DFT results

crystal & symmetry & case & method & result \\
\hline
NaGaBiSb3 & Pnma & temperature: 300 & r2SCAN+rVV10 & phonon thermal conductivity along the c axis at 300 K from r2SCAN Boltzmann transport calculations 0.38 W/(m·K) \\
CdSc$_{3}$C & Pm-3m, #221 & - & r²SCAN & volume 18.9 Å3/atom \\
Al$_{4}$As$_{2}$S$_{3}$ & Cmc2$_{1}$, #36 & - & r2SCAN+rVV10 & volume 22.6 Å3/atom \\
HfBaSe$_{3}$ & P2$_{1}$/c, #14 & temperature: 300 & Boltzmann equation in r2SCAN & average phonon linewidth-to-frequency ratio at 300 K from the Boltzmann transport equation with r2SCAN 11.96 % \\
AgSbTe$_{2}$(311) surface & Fd-3m, #227 & - & r²SCAN & E$_{surf}$ 0.31 J/m^2 \\
delafossite CuGaO2 & R-3m & temperature: 300, mass of: Ga, mass: 27.0 & Boltzmann equation in r2SCAN+U, with Ga's mass set to 27 & κ$_{C}$/(κ$_{P}$ + κ$_{C}$) at T = 300 K (phonon BTE, r2SCAN+U, mass substitution on one element) 0.61 %; four-phonon scattering fraction for heat-carrying phonons at 300 K (BTE, r2SCAN+U, one element's mass changed) 13.1 %; phonon mean free path at 50% cumulative lattice thermal conductivity at 300 K (BTE, r2SCAN+U, one element's mass changed) 48.7 nm; a-axis lattice thermal conductivity at 300 K (BTE, r2SCAN+U, atomic mass of one element modified) 32.10 W/(m·K); κ$_{ph}$ along b (300 K, Peierls–Boltzmann equation, r²SCAN+U, mass substitution on one element) 32.10 W/(m·K); κ$_{L}$ along c at 300 K (r2SCAN+U BTE, modified mass for one element) 47.78 W/(m·K) \\
InSc$_{3}$S$_{6}$ & R3, #146 & - & AMSET without the carriers' screening of phonons (r2SCAN's bands fitted to HSE06's, with spin-orbit coupling) & relative contribution of polar optical phonons to hole scattering in the pure crystal at 900 K 98 %; ratio of the maximum p-type power factor along the best axis to the worst-axis power factor at the same carrier concentration (AMSET, 900 K) 1.4; doping-optimised p-type AMSET power factor along the most favourable axis at 900 K 7.9 μW/(cm K²); σ (p = 10¹⁹ cm⁻³, 900 K, AMSET) 4 S/cm; μ$_{p}$ from AMSET at 900 K and 10¹⁹ holes/cm³ 2 cm2/V·s \\
Ni$_{4}$VO$_{8}$PF$_{2}$ & Cc, #9 & - & r2SCAN+U & phonon mean free path at 50% cumulative lattice thermal conductivity at 300 K (BTE, r2SCAN+U) 45.6 nm; relative weight of four-phonon processes in the scattering of heat-conducting phonons at 300 K (r2SCAN+U Boltzmann transport) 4.7 % \\